Computed values

| Compound | Space group | Case | Theory | Remark | Result |
|---|---|---|---|---|---|
| beta-Si3N4 | P63/m | Ge on Si's site next to a vacancy of Si, charge -2, on the N site with 3 Si at 1.73 Å, atom: N with 1 N at 1.49 Å, 1 Si at 1.76 Å and 1 Ge at 1.80 Å, part of the defect | r2SCAN meta-GGA | - | net Bader charge on N in the ground state -1.27 e |
| w-aluminum nitride | - | Mo atom occupying an Al lattice site (Mo(Al)), q = +3 | r2SCAN meta-GGA | - | ⟨q_Bader⟩ over 4 N atoms at 1.9 Å from the defect centre -1.85 e; Bader charge of one N atom 3.0 Å from the defect center -2.38 e; ⟨q_Bader⟩ over 3 Al atoms at 3.1 Å from the defect centre 2.40 e; ⟨q_Bader⟩ over 7 Al atoms at 3.2 Å from the defect centre 2.40 e |
| bare (0001) surface of α-Al₂O₃ | - | N atom (bonded to H, N and C; donating an H bond to O) of intact adsorbed benzotriazole, surface coverage 0.73 nm⁻² | r2SCAN on r2SCAN+rVV10 geometries | - | N Bader charge (ground state) -0.86 e; Bader charge on N in the core-hole state, including the charge of the hole -0.91 e; Bader electron gain ΔN of the adsorbate in response to core ionization (overestimates the transferred charge) 0.14 |
| α-cristobalite SiO₂ (101) with silanol number αOH = 4.9 nm⁻² (single silanols) | - | N atom (in Cl2H2MoNO; bonded to 2 H and Mo; donating an H bond to O) of the adsorbed product of the step O-MoOCl3* + NH3 → O-MoOCl2(NH2)* + HCl (earlier: MoOCl4 binds at O-H and loses Cl as HCl), surface coverage 0.61 nm⁻² | r2SCAN on r2SCAN+rVV10 geometries | the product may have lower forms; less sure, as electrons probably drifted into a level that the hole pulls down | Bader charge on N in the core-hole state, including the charge of the hole -1.23 e; Bader electron gain ΔN of the adsorbate in response to core ionization (overestimates the transferred charge) 0.22 |
| Si₂N₂O (disilicon dinitride oxide) | #36 | F-N pair (F(O)–N(O)), charge 0, atom: N with 2 Si at 1.62 Å, part of the defect | r2SCAN meta-GGA | - | net Bader charge on N in the ground state -2.23 e; defect-induced change in the Bader charge on nitrogen 0.08 e |
| h-boron nitride | - | Mg atom occupying a B lattice site (Mg(B)), experimental lattice constants, q = -1 | r2SCAN meta-GGA | - | ⟨q_Bader⟩ over 3 N atoms at 1.7 Å from the defect centre -2.20 e; Bader charge of one B atom 2.5 Å from the defect center 2.21 e; ⟨q_Bader⟩ over 5 B atoms at 2.6 Å from the defect centre 2.21 e; Bader charge of one N atom 2.8 Å from the defect center -2.27 e; ⟨q_Bader⟩ over 2 N atoms at 2.9 Å from the defect centre -2.22 e; ⟨q_Bader⟩ over 3 B atoms at 3.2 Å from the defect centre 2.21 e |
| Ru(0001), with a quarter layer of O in hcp hollows (2×2) | - | N atom (bonded to 2 H and N, and to Ru of the surface) of intact adsorbed N2H4, coverage 0.99 per nm² | r2SCAN on r2SCAN+rVV10 geometries | - | N Bader charge (ground state) -0.82 e; Bader charge on N in the core-hole state, including the charge of the hole -0.99 e; Bader electron gain ΔN of the adsorbate in response to core ionization (overestimates the transferred charge) 0.43 |
| amorphous HfO2 between TiN(001) electrodes with 5.2 more O per nm² | - | N atom (bonded to 5 Ti at 2.04 to 2.17 Å; in the electrode's outer plane) in a stack | r2SCAN meta-GGA | one small model of the interface; the stack has a lower, rebuilt form | N Bader charge (ground state) -1.68 e |
| metal-insulator-metal stack (amorphous Al₂O₃, TiN(001) electrodes) | - | N atom (bonded to 5 Ti at 2.08 to 2.27 Å and 1 Al at 2.25 Å; in the electrode's outer plane) in a stack | r2SCAN meta-GGA | one small model of the interface; the stack has a lower, rebuilt form | N Bader charge (ground state) -1.89 e |
| hydroxylated m-ZrO₂(1̄11) at a bridging OH coverage of 4.5 nm⁻² | - | N atom (in C6H18HfN3; bonded to 2 C and Hf, and to Zr of the surface; one of 2 alike) of the adsorbed product of the step O-H* + Hf(NMe2)4 → O-Hf(NMe2)3* + HNMe2, surface coverage 0.75 nm⁻² | r2SCAN on r2SCAN+rVV10 geometries | the product may have lower forms | N Bader charge (ground state) -1.32 e; Bader charge on N in the core-hole state, including the charge of the hole -1.22 e; Bader electron gain ΔN of the adsorbate in response to core ionization (overestimates the transferred charge) 0.22; spread of initial-state N 1s binding-energy shifts over like sites (maximum minus minimum) 0.17 eV |
| bare Si0.5Ge0.5(100), with buckled dimers (p(2×2)) | - | N atom (bonded to 2 C, and to Si of the surface) of intact adsorbed pyridine, coverage 0.82 per nm² | r2SCAN on r2SCAN+rVV10 geometries | one random arrangement of the alloy | N Bader charge (ground state) -1.54 e |
| bare Ge(100) slab with p(2×2) dimer buckling | - | N atom (in C3H8N; bonded to 2 C, and to Ge of the surface) of the adsorbed product of the step Hf(NEtMe)4 → Hf(NEtMe)3* + NEtMe*, surface coverage 0.78 nm⁻² | r2SCAN on r2SCAN+rVV10 geometries | the product may have lower forms | N Bader charge (ground state) -1.31 e; Bader charge on N in the core-hole state, including the charge of the hole -1.20 e; Bader electron gain ΔN of the adsorbate in response to core ionization (overestimates the transferred charge) 0.29 |
| bare GaN(101̄0) surface | - | N atom (in C2H6N; bonded to 2 C, and to 2 Ga of the surface) of the adsorbed product of the step Hf(NMe2)4 → Hf(NMe2)3* + NMe2*, surface coverage 1.01 nm⁻² | r2SCAN on r2SCAN+rVV10 geometries | the product may have lower forms | N Bader charge (ground state) -1.25 e; Bader charge on N in the core-hole state, including the charge of the hole -1.20 e; Bader electron gain ΔN of the adsorbate in response to core ionization (overestimates the transferred charge) 0.36 |
| bare RuAl(110) surface | - | N atom (bonded to 2 C and Si, and to Ru of the surface; one of 2 alike) of intact adsorbed SiMe2(NMe2)2, surface coverage 1.00 nm⁻² | r2SCAN on r2SCAN+rVV10 geometries | the hole is probably overscreened in this small cell | Bader charge on N in the core-hole state, including the charge of the hole -1.30 e; Bader electron gain ΔN of the adsorbate in response to core ionization (overestimates the transferred charge) 0.44 |
| bixbyite yttrium(III) oxide | - | N-vacancy pair (N(O)–V(O)), charge -1, atom: N with 4 Y at 2.22 to 2.31 Å, part of the defect | r2SCAN meta-GGA | leaves out electrons in basins with no nucleus | net Bader charge on N in the ground state -1.90 e |
| pristine aluminum (111) substrate | - | N atom (bonded to 2 H, and to 2 Al of the surface) of intact adsorbed NH2, surface coverage 0.91 nm⁻² | r2SCAN on r2SCAN+rVV10 geometries | - | N Bader charge (ground state) -1.74 e; Bader charge on N in the core-hole state, including the charge of the hole -1.52 e; Bader electron gain ΔN of the adsorbate in response to core ionization (overestimates the transferred charge) 0.35 |
| pristine iridium (111) substrate | - | N atom (in C6H18N3Si; bonded to 2 C and Si) of reacted SiH(NMe2)3 (split into C6H18N3Si (on Ir) and H (on Ir)), surface coverage 0.98 nm⁻² | r2SCAN on r2SCAN+rVV10 geometries | other products may be lower; the hole is probably overscreened in this small cell | Bader charge on N in the core-hole state, including the charge of the hole -1.31 e; Bader electron gain ΔN of the adsorbate in response to core ionization (overestimates the transferred charge) 0.72 |
| bare Rh(111) | - | N atom (bonded to 2 C and Sn, and to Rh of the surface; one of 2 alike) of intact adsorbed Sn(NMe2)4, coverage 1.01 per nm² | r2SCAN on r2SCAN+rVV10 geometries | partly dissociated, with a bond stretched by over 18%; at best metastable, as a reacted form is lower | N Bader charge (ground state) -1.12 e; Bader charge on N in the core-hole state, including the charge of the hole -1.15 e; Bader electron gain ΔN of the adsorbate in response to core ionization (overestimates the transferred charge) 0.77 |
| bare TiN(100) surface | - | N atom (bonded to 2 C and Si) of intact adsorbed SiH3(NiPr2), surface coverage 0.86 nm⁻² | r2SCAN on r2SCAN+rVV10 geometries | the hole is probably overscreened in this small cell | Bader charge on N in the core-hole state, including the charge of the hole -1.30 e; Bader electron gain ΔN of the adsorbate in response to core ionization (overestimates the transferred charge) 0.43 |
| excess nitrogen atom in a-Ta₄N₅ | - | in one cell, at the highest saddle of the easiest endless path, with nearby atoms N 1.47, Ta 2.04, Ta 2.20, Ta 2.32, Ta 2.49 Å away | r2SCAN meta-GGA | a learned potential made the glass | Bader atomic charge q(N) -1.02 e; approximate partial volume of N 8.4 Å3; maximum host-atom displacement (Ta atom) 0.25 Å |
| InGaZnO4 | P2/m | F on O's site next to N on O's site, Ga and Zn ordered in rows, charge 0, on the O site with 2 Ga at 1.88 to 2.15 Å and 2 Zn at 1.97 Å and the O site with 2 Ga at 1.89 to 1.90 Å and 2 Zn at 1.99 to 2.34 Å, atom: N with 2 Ga at 1.86 to 1.90 Å and 2 Zn at 1.96 to 2.02 Å, part of the defect | r2SCAN meta-GGA | - | net Bader charge on N in the ground state -1.55 e |
| a-HfO₂ functionalized with OH at 6.7 groups/nm² | - | N atom (bonded to 2 C, and to Hf of the surface) of intact adsorbed pyridine, surface coverage 0.84 nm⁻² | r2SCAN on r2SCAN+rVV10 geometries | one small patch, and a learned potential made the glass | N Bader charge (ground state) -1.34 e; Bader charge on N in the core-hole state, including the charge of the hole -1.20 e; Bader electron gain ΔN of the adsorbate in response to core ionization (overestimates the transferred charge) 0.18 |
| adsorbate-free CoSi₂(111) cut to expose an intact Si-Co-Si sandwich layer | - | N atom (bonded to 2 C, and to Si of the surface) of intact adsorbed pyridine, surface coverage 0.91 nm⁻² | r2SCAN on r2SCAN+rVV10 geometries | - | N Bader charge (ground state) -1.52 e; Bader charge on N in the core-hole state, including the charge of the hole -1.36 e; Bader electron gain ΔN of the adsorbate in response to core ionization (overestimates the transferred charge) 0.87 |
| IrSi | Pnma | N migration by the interstitial mechanism, at the highest saddle for diffusion in three dimensions, N next to 1 Si and 1 Ir, host Si displaced off the lattice sites | r2SCAN meta-GGA | - | q_Bader(N) -1.40 e; N Bader volume 10.4 Å3 |